Task: estimate the r2SCAN+rVV10 result for a free-standing (110) film of 8 cation layers cut from cubic (Fm-3m) HfO2 (with 2 H2O taken up on each face per 36 Å² cell) (remark: not checked against measurements; the film left that phase as it relaxed, and what it became depends on the search).
Answer: mean cation Bader charge in cation layer 1 (counted from the surface, mean of both faces) 2.64 e, mean cation Bader charge in cation layer 2 (counted from the surface, mean of both faces) 2.66 e, mean cation Bader charge in cation layer 3 (counted from the surface, mean of both faces) 2.66 e and mean cation Bader charge in cation layer 4 (counted from the surface, mean of both faces) 2.66 e

Q: What does r2SCAN+rVV10 give for a Pca2_1 Hf0.5Zr0.5O2 (001) slab in vacuum (4 cation layers) (polar direction c, Hf/Zr/Hf/Zr plane sequence, per 26 Å² cell the positive face gains 1 F⁻ and the negative face has as many O replaced with F) (remark: not checked against measurements)?
A: The mean cation Bader charge in cation layer 1 (counted from the polarization's positive face) is 2.64 e, the mean cation Bader charge in cation layer 2 (counted from the polarization's positive face) is 2.67 e, the mean cation Bader charge in cation layer 3 (counted from the polarization's positive face) is 2.67 e and the mean cation Bader charge in cation layer 4 (counted from the polarization's positive face) is 2.65 e.